Simulation summary

Compound, Space group, Theory, Remark, "Energy of mixing ΔE_mix (reference states: Mg2Zn3O5 and Mg2Cd3O5, both in space group Imm2) [meV per atom]"
Mg2ZnCd2O5, Cm, PBEsol+D3(BJ), doubtful: it includes the strain energy of another functional's geometry, 2.378